Within PET-MAD-S 1.6 (machine-learned potential), L1₁-ordered PtCu (-1% biaxial strain in the (0001) plane) is found to have a volume of 13.5 Å³/atom.

Within DFT-PBEsol, Ga<sub>2</sub>AlInAsBi<sub>3</sub> (Cm, no. 8) (-1% uniaxial strain along [010]) is found to have a volume of 30.6 Å³/atom.

TiSiO<sub>4</sub> (Cmmm, no. 65) was studied in MACE-MPA-0 (machine-learned potential), where its volume equals 9.3 Å³/atom.

MgMnC<sub>2</sub>O<sub>6</sub> (R-3, no. 148) was studied in PBE+U, where its volume equals 10.2 Å³/atom.